First-principles data

compound, system, functional, Wiberg bond order from Cr to the ligand's alcohol O, lowest Wiberg bond order from Cr to the ligand's carboxyl O, highest Wiberg bond order from Cr to the ligand's carboxyl O, Wiberg bond order from Cr to hydroxide, lowest Wiberg bond order from Cr to water, highest Wiberg bond order from Cr to water
[Cr(C6H5O7)(OH)(H2O)2]⁻ in aqueous solution, "octahedral, quartet, ligand bound by 1 alcohol O and 2 carboxyl O, protonated at carboxyl O; ligand, in any protonation state: citrate", ωB97M-V/SMD//B3LYP-D4 with no outer waters, 0.51, 0.34, 0.41, 0.57, 0.25, 0.26